Compound  Space group  Theory  min. optical phonon freq. at Γ (imag. as negative) [cm^-1]
Na2Zn7Al  P-4m2  SevenNet-0 (machine-learned potential)  50.29